DFT results

LuBiO3 (space group R3c) by r²SCAN => calculated least direct gap slope with log volume 2.01 eV, hydrostatic bulk modulus 56.3 GPa
SnMoF5 (space group C2/c) by r2SCAN+U => calculated least direct gap slope with log volume 1.05 eV, log moment slope with log volume 0.01, hydrostatic bulk modulus 22.2 GPa
Mn3TiO6 (space group P1) by r2SCAN+U => calculated least direct gap slope with log volume 0.80 eV, log moment slope with log volume 0.19, hydrostatic bulk modulus 129 GPa
Bi4TaO8Cl (space group P4/mmm) by r²SCAN => calculated least direct gap slope with log volume 0.91 eV, hydrostatic bulk modulus 86.0 GPa